* reaction Co(tmeda)(C2H5)Cl* → Co(tmeda)Cl* + C2H5* on Al/Co-terminated CoAl(110), tmeda: tetramethylethylenediamine: optB88-vdW//rev-vdW-DF2 (remark: this method puts whole depositions too far uphill; the program warned about an electronic state) ΔE_rxn (species adsorbed separately) -1.01 eV
* reaction RuO(Cp)* → RuO* + (Cp)* on Ru(0001): r2SCAN+rVV10//rev-vdW-DF2 (remark: this method puts whole depositions too far uphill) ΔE_rxn (species adsorbed separately) -0.10 eV
* a-Al₂O₃ with a surface OH coverage of 7.2 per nm², reaction O-[C4H12NSi]* + Hf(NMe2)4 → O-Hf(NMe2)3* + [C4H12NSi]NMe2 (Hf(NMe2)4 = tetrakis(dimethylamido)hafnium) at a full inhibitor layer of bis(dimethylamino)dimethylsilane (bound by SiMe2(NMe2)2 + H* → SiC4H12N* + C2H7N; 1.8 per nm²), surface cell area 1.11 nm²: ωB97M-V//r2SCAN+rVV10 (remark: not checked against measurements; one patch of a glass that a learned potential made; the slab has a lower form) reaction energy from the separated reactants to the adsorbed products 0.31 eV, reaction energy including product desorption, relative to the separated reactants -0.38 eV
* elementary step SiHBr₂* + * → SiHBr* + Br* on tetragonal MoSi₂(112) with Si termination: RPBE//rev-vdW-DF2 (remark: not checked against measurements) ΔE_rxn (species adsorbed separately) -0.34 eV
* dimerized Si(100)-(2×1) surface saturated with one Cl atom per dimer atom, reaction SiH4 → SiH3* + H* (opening one of the surface's Si-Si bonds), surface cell area 1.18 nm²: ωB97M-V//r2SCAN+rVV10 (remark: not checked against measurements) reaction energy from the separated reactants to the adsorbed products 0.42 eV
* bond-breaking step HCOOH* → COOH* + hydrogen adatom on molybdenum (110) with a preadsorbed CH₂CHCH₂ density of 2.7 nm⁻², supercell area of 1.12 nm²: rev-vdW-DF2 (remark: not checked against measurements) ΔE_rxn (species adsorbed separately) -0.77 eV
* *NH₃ + *I → *NH₂ + *HI on the mixed Al/Ir-terminated IrAl(110) surface: rev-vdW-DF2 (remark: not checked against measurements) ΔE_rxn (species adsorbed separately) 1.59 eV
* α-cristobalite SiO2(101) with 4.9 single silanols per nm², reaction O-GaEt2* → O-GaHEt* + CH2=CH2 (β-hydride elimination; following O-H* + GaEt3 → O-GaEt2* + C2H6; the grafted Ga is bonded to one O and one OH of the surface), 1.63 nm² cell: rev-vdW-DF2//r2SCAN+rVV10 (remark: not checked against measurements) reaction energy ΔE_r to the isolated products 1.66 eV, best-site reaction energy, products separated 1.29 eV, ΔE_r to the adsorbed product state, prior to desorption 1.25 eV, E_des (product) 0.42 eV
* the reaction N(CH3)2* → CH3NCH2* + H* on Rh(111): rev-vdW-DF2 (remark: not checked against measurements) ΔE_rxn (species adsorbed separately) -0.31 eV
* the reaction Ti(cyclo[CCHCHCHCH])(Cp)* → Ti(Cp)* + cyclo[CCHCHCHCH]* on Si-terminated C54-TiSi2(111): optB88-vdW//rev-vdW-DF2 (remark: this method puts whole depositions too far uphill; the surface itself rearranges) ΔE_rxn (species adsorbed separately) -0.10 eV
* CH₃C(CH₂)C(CH₂)CH₂(a) → CH₂C(CH₂)C(CH₂)CH₂(a) + H(a) on the (110) face of CsCl-prototype RuSi terminated by both Ru and Si: RPBE//rev-vdW-DF2 (remark: not checked against measurements) ΔE_rxn (species adsorbed separately) 0.64 eV
* decomposition of adsorbed CO₂ to adsorbed CO and adsorbed O on the nitrogen-terminated (101̄1) face of ε-TaN: RPBE//rev-vdW-DF2 (remark: not checked against measurements) ΔE_rxn (species adsorbed separately) -0.87 eV